Computed values

Formula; System; Theory; Remark; Calculated band-gap energy (counting any defect levels) [eV]
wurtzite AlN with In on 16.7% of the cation sites, with the dopants confined to every second basal plane; stress-free, Al40In8N48 cell; HSE06; this method missed its lab check; 4.05
Be-doped wurtzite ZnO with Be on 41.7% of cation sites; zero external stress, random alloy modelled by one Zn28Be20O48 SQS; HSE06 on r2SCAN+rVV10 geometries; this method missed its lab check; 4.01